DFT results

tetragonal (P42/nmc) ZrO2 with La on 12.5% of the cation sites and compensating vacancies on 3.12% of the O sites, clamped to the polar phase's (111) plane at -2% biaxial strain, in its own lowest orientation, one quasi-random Zr28La4O62 cell by r2SCAN (remark: the same calculation in r2SCAN+rVV10 missed its lab check; the tetragonal cell is distorted, and is tetragonal only on average) → energy relative to the antipolar Pbca film -49.6 meV per formula unit